* low-density a-InGaZnO₄ model with ρ = 5.53 g·cm⁻³, O atom (bonded to 1 Ga and 2 Zn; to 1 Ga and 3 Zn without the defect; 3.59 Å from the defect) at interstitial H (charge -1; as H on metal; nearest metals Zn at 1.6 Å, Zn at 1.7 Å, In at 2.3 Å, Ga at 3.3 Å and Zn at 3.5 Å): DFT-r2SCAN (remark: such values missed their lab check; a learned potential made the glass; usually not the lowest form at this charge) ¹⁷O quadrupole coupling constant (C_Q) 3.71 MHz, asymmetry η_Q of the quadrupole coupling tensor 0.75